Calculated properties

formula & symmetry & system & functional & remark & result \\
\hline
m-zirconium dioxide & - & Mo_{Zr} defect, 1-in-8 replacement & PBEsol & - & substitution energy 5.72 eV \\
SrAl & R-3m & - & PBEsol & - & DOS within ~0.2 eV of EF 0.638 states/eV per atom; Fermi-surface average of vF 3.206 10⁵ m/s \\
Ba2Mg3Ag & R-3m & neutral V_{Mg} defect, 24 atoms per supercell & r2SCAN & - & average outward breathing displacement of the defect's nearest neighbours 0.175 Å; maximum atomic displacement in the host lattice 0.373 Å \\
Zr4SiC2P & P-6m2 & (11-20) surface, 5.0 Å film & r2SCAN & - & surface energy 2.14 J/m^2 \\
ordered Cd0.8Hg0.2Te & Cm & neutral V_{Te} defect (site 4 of 5), 30 atoms per supercell & r2SCAN & - & average outward breathing displacement of the defect's nearest neighbours -0.237 Å; maximum atomic displacement in the host lattice 2.309 Å \\
TbH2O2Cl & P21/m & (010) facet, film thickness 3.6 Å & PBEsol & not the ground state; doubtful: the cells may differ in a second way, such as a distortion that only some of them made, so their differences needn't come from the stated change & surface energy 0.32 J/m^2 \\
Ni3AuIn2 & P-6m2 & neutral V_{In} defect (9-fold site), 36 atoms per supercell & r2SCAN & - & DOS within ~0.4 eV of EF 0.838 states/eV per atom \\
ZrIrGa5 & P4/mmm & Ge substituting for Ga (12-fold site), 1 in 20 & r2SCAN & - & cell length a 4.230 Å; c-axis length 6.685 Å; mean dopant-site bond length (CN = 12) 2.941 Å; change in cell volume per atom 0.169 % \\
VSn2S4Se2 & C2/m & 2D sheet, 2 layers thick & r2SCAN+D3(BJ) & - & VBM depth below vacuum 6.23 eV \\
CsMgTlCl6 & P312 & (11-20) facet, film thickness 9.9 Å & LDA & - & EA 5.23 eV \\
Ta4VMo & P4/mmm & (110) facet, film thickness 9.0 Å & PET-MAD-S 1.6 (machine-learned potential) & - & surface energy 2.74 J/m^2 \\
Sc2HfIr3 & P4/mmm & - & PET-OMAD-S (machine-learned potential) & without LO-TO splitting & highest optical phonon frequency at Γ 306 cm⁻¹ \\
Mg2Cd3Zn3O8 & Pm & neutral O vacancy (site 2 of 8), 32-atom cell & PBEsol & - & computed width of the largest electronic gap close to EF 0.439 eV; computed HOMO-LUMO gap 0.439 eV \\
LaCoNiGa5 & Imm2 & - & r2SCAN & - & computed electronic band gap 0.00 eV \\
Ca2In8Ga & P4/mmm & neutral In vacancy (site 2 of 3), 33-atom cell, from the pure elements & r2SCAN & - & energy of formation 0.77 eV \\
Sr3Pt4Ge2 & C2/m & Ba_{Sr} defect (12-fold site), 1-in-9 replacement & WC & doubtful: it includes the strain energy of another functional's geometry & substitution energy 0.09 eV \\